DFT results

PBE+D3(BJ) predicts that Sn substituting for Bi (site 3 of 5) in Bi5SbSe6 (P3m1) (1 in 15) has a lattice parameter a of 4.155 Å, a cell length c of 22.81 Å, a mean dopant-site bond length (CN = 6) of 2.987 Å and a change in average atomic volume of -0.726 %.